Calculated properties

Calculations on an O_3≡Si• defect near the SiO2/Si(001) interface (model 4) (3.3 Å into the amorphous SiO2 from interface 1, total charge +1, reaction: Si-H + H on an anion → bare Si + H2) with DFT-HSE06 (remark: one path at one site in one model; this method missed its lab check) yield an energy of the initial state with respect to a lone neutral dangling bond, a free H2 molecule and a hole at the Si VBM of -1.44 eV, a transition-state energy relative to the isolated neutral dangling bond, gas-phase H2 and a hole at the Si valence-band maximum of -0.39 eV and a relative energy of the final state (zero = isolated neutral dangling bond + H2 gas + hole at EV of Si) of -0.62 eV.